DFT results

amorphous GeS2, reaction S-S + HCl → S-Cl + H-S of one molecule with one S-S bond, at one 2.05 Å bond picked for a low transition state, with the attacked S bonded to 1 S and 1 Ge, and the leaving S to 1 S and 1 Ge at an angle of 100° to the bond by r2SCAN on r2SCAN+rVV10 geometries (remark: not checked against measurements; a learned potential made the glass) -> insertion energy of the intact molecule from the gas phase to a site beside the bond in the empty glass 0.08 eV
amorphous LaAlO3, reaction La-O + H2 → La-H + H-O of one molecule with one La-O bond, at one 2.68 Å bond picked as typical, with the attacked La bonded to 6 O, and the leaving O to 1 Al and 3 La at angles of 92°, 100° and 141° to the bond by r2SCAN+rVV10 (remark: not checked against measurements; a learned potential made the glass; other bonds change too; the search is unsure in glasses with a metal) -> insertion energy of the intact molecule from the gas phase to a site beside the bond in the empty glass 0.87 eV
methylated silica glass (SiCOH) with three Si atoms per methyl group (simulation cell Si₃₀C₁₀O₅₅H₃₀), reaction Si-O + HBr → Si-Br + H-O of one molecule with one Si-O bond, representative scissile bond of 1.63 Å, attacked Si center bearing 3 O and 1 C, departing O 2-fold coordinated by Si with a bond angle of 144° by PBE0-D3(BJ) on r2SCAN+rVV10 geometries (remark: not checked against measurements; the glass is a bond-switching model) -> insertion energy of the intact molecule from the gas phase to a site beside the bond in the empty glass 0.02 eV
vitreous As₂Se₃, reaction As-Se + NH3 → As-NH2 + H-Se of one molecule with one As-Se bond, for one 2.46 Å As–Se bond chosen for its low-energy transition state, attacked As coordinated by 3 Se, leaving Se by 2 As, As–Se–As angle 91° by r2SCAN+rVV10 (remark: not checked against measurements; a learned potential made the glass) -> insertion energy of the intact molecule from the gas phase to a site beside the bond in the empty glass -0.30 eV
amorphous Hf2Si2O5N2, reaction Si-O + H2 → Si-H + H-O of one molecule with one Si-O bond, at one 1.63 Å bond picked as typical, with the attacked Si bonded to 1 O and 3 N, and the leaving O to 2 Si at an angle of 132° to the bond by PBE0-D3(BJ) on r2SCAN+rVV10 geometries (remark: not checked against measurements; a learned potential made the glass; the search is unsure in glasses with a metal) -> insertion energy of the intact molecule from the gas phase to a site beside the bond in the empty glass -0.25 eV
vitreous TeO₂, reaction Te-O + H2O → Te-OH + H-O of one molecule with one Te-O bond, single typical site: bond length 2.02 Å, Te under attack with 4 O neighbors, departing O with 2 Te neighbors and a bond angle of 119° by PBE0-D3(BJ) on r2SCAN+rVV10 geometries (remark: not checked against measurements; a learned potential made the glass) -> insertion energy of the intact molecule from the gas phase to a site beside the bond in the empty glass 0.05 eV
BPSG (Si₂₈B₆P₄O₇₅ model, Si:B:P = 14:3:2), reaction Si-O + H2S → Si-SH + H-O of one molecule with one Si-O bond, for cleavage of one 1.6 Å bond chosen for its low final-state energy, with attack on Si bound to 4 O and the leaving-group O joining 1 B and 1 Si at 140° by r2SCAN on r2SCAN+rVV10 geometries (remark: not checked against measurements; the glass is a bond-switching model) -> insertion energy of the intact molecule from the gas phase to a site beside the bond in the empty glass -0.06 eV
vitreous WO₃, reaction W-O + HCl → W-Cl + H-O of one molecule with one W-O bond, single typical site: bond length 1.93 Å, W under attack with 6 O neighbors, departing O with 2 W neighbors and a bond angle of 109° by r2SCAN on r2SCAN+rVV10 geometries (remark: not checked against measurements; a learned potential made the glass; its cells are open ones, with large voids; the search is unsure in glasses with a metal) -> insertion energy of the intact molecule from the gas phase to a site beside the bond in the empty glass -0.24 eV